First-principles data

- Sr2SnO2S2 (010) surface (C2/m, No. 12), 9.5 Å film: DFT-HSE06 γ_surf 0.75 J/m²
- Ta2VO6 (P42/mnm, No. 136): WC (remark: not the ground state) calculated energy gap between occupied and unoccupied states 0.045 eV
- Pb7SSe2Te4 (P1, No. 1), neutral S antisite on the Pb site (S_Pb) (site 1 of 7), 28-atom cell: DFT-r2SCAN calculated widest DOS gap near the Fermi level E_F 0.526 eV, calculated energy gap between occupied and unoccupied states 0.526 eV
- PtSbSe (Pmn21, No. 31): MACE-MPA-0 (machine-learned potential) B_0 96 GPa
- CsRb3Na2As2 (P3m1): DFT-r2SCAN calculated energy gap 0.55 eV
- α-Ga2O3 (11-20) surface (R-3c, No. 167), 10.0 Å film: HISS EA 4.57 eV; vs measured: Ga2O3 (C2/m): electron affinity 4 eV
- Ni8SnAs2 (P-1, No. 2): DFT-PBEsol frequency of the lowest Γ-point optical mode (negative values denote imaginary frequencies) 59.94 cm-1
- Sc2BiO (P4/nmm), (100) surface, 10.5 Å film: r2SCAN+rVV10 mean density of states in a window of roughly ±0.2 eV centred on E_F 0.561 states/eV per atom
- Hg2SnGeP4 (I-4): AM05 (remark: doubtful: it includes the strain energy of another functional's geometry) formation enthalpy -0.10 eV atom⁻¹
- Zr5Si2As (Fmmm, No. 69), neutral Si self-interstitial (Si_i), 32-atom cell, from the pure elements: DFT-HSE06 (remark: doubtful: it includes the strain energy of another functional's geometry) energy of formation 1.99 eV
- TaMo3Se6Te2 (P1, No. 1), neutral Se monovacancy (V_Se) (site 5 of 6), 24-atom cell: DFT (LDA) mean density of states in a window of roughly ±0.4 eV centred on E_F 0.175 states/eV per atom
- TaWS3Te, Br on the Te site (Br_Te) in a sheet, 1 in 6: r2SCAN+D3(BJ) mean density of states in a window of roughly ±0.4 eV centred on E_F 0.403 states/eV per atom
- Pb4CdS3Se2 (100) surface (I4mm, No. 107), 4.2 Å film: DFT-HSE06 calculated smallest valence-to-conduction band gap at the same k-point 2.505 eV
- TaNb3C2N2 (P-6m2): optB88-vdW calculated energy gap 0.00 eV
- In2Te (Cmcm, No. 63): DFT (LDA) mean density of states in a window of roughly ±0.2 eV centred on E_F 0.426 states/eV per atom
- Ru4FeIr4 (I4/mmm), (110) surface, 11.3 Å film: DFT-HSE06 (remark: doubtful) electron work function 4.97 eV
- Li2SiGe3As6 (P1, No. 1): DFT-r2SCAN B_0 51 GPa
- NbMnCoGa, (110) film, about 10 Å thick, with Fe for the outermost Co: DFT-PBEsol average nearest-neighbor distance 2.486 Å, thickness d from the bottommost to the topmost atom 8.569 Å, substituent–host nearest-neighbor distance in the film 2.408 Å
- Cu2Cr3SbS8 (R-3m, No. 166), Ag on the Cu site (Ag_Cu), 1 in 4: DFT-HSE06 mean density of states in a window of roughly ±0.4 eV centred on E_F 0.132 states/eV per atom, spin polarization near the Fermi level 16.58 %, total spin magnetic moment of the cell 17.68 μ_B, maximum site-projected spin moment 2.877 μ_B
- Ge2Sb2SeTe4 (010) surface (Cm, No. 8), 11.8 Å film: DFT-HSE06 (remark: doubtful: it includes the strain energy of another functional's geometry) γ_surf 0.03 J/m²
- PdNi2Al3 (101) surface (P4/mmm, No. 123), 5.5 Å film: DFT-r2SCAN average nearest-neighbor distance 2.423 Å, slab thickness between the outermost nuclei 4.615 Å, smallest interatomic separation 2.364 Å
- WTiIr2O8 (Cmm2), neutral Ir vacancy (site 2 of 2), 24-atom cell, from the pure elements: DFT-r2SCAN energy of formation 0.81 eV
- 2H-WTe2, Zn on the W site (Zn_W), 1 in 8: DFT-PBEsol (remark: doubtful: the moment doesn't fit the electron count, so bands are partly filled on this k-mesh) total spin magnetic moment of the cell 1.781 μ_B, maximum site-projected spin moment 0.558 μ_B
- Ti8C4N3O (R-3m, No. 166), B on the C site (B_C) (site 1 of 2), 1 in 8: DFT-r2SCAN mean density of states in a window of roughly ±0.4 eV centred on E_F 0.322 states/eV per atom
- Y4N2S2Se (010) surface (C2/m, No. 12), 3.8 Å film: PET-MAD-S 1.6+D3(BJ) (machine-learned potential) γ_surf 1.03 J/m²
- YNbSn (100) surface (P4/nmm, No. 129), 8.3 Å film: DFT-HSE06 calculated energy gap 0.00 eV
- Ca2AgGa3Al4 (C222, No. 21), Ge on the Ga site (Ge_Ga) (4-fold site), 1 in 9: DFT-PBEsol (remark: doubtful: it relaxed to a cell whose proportions differ from the given one's by over 8%) energy of substitution 0.15 eV
- TiMoSeTe3 (C2/m, No. 12), ultrathin sheet, 1 layer: rVV10 energy of cleavage 0.50 J/m²
- TaPdNiTe3 (P21/m, No. 11), ultrathin sheet, 1 layer: DFT-r2SCAN mean density of states in a window of roughly ±0.2 eV centred on E_F 0.308 states/eV per atom
- FeIr3 (P4/mmm), Bi substituting for Ir (site 2 of 2), 1 in 24: DFT (LDA) (remark: doubtful) total spin magnetic moment of the cell 0.497 μ_B
- MgY3C (Pm-3m, No. 221): OFR2 mean density of states in a window of roughly ±0.4 eV centred on E_F 0.981 states/eV per atom
- Pt6CuNi3Al6 (I4mm, No. 107): SOGGA11 (remark: doubtful: it includes the strain energy of another functional's geometry) energy relative to the composition-weighted average of Pt3Cu2Al3 and Pt3Ni2Al3 in their P4mm forms -14.50 meV per atom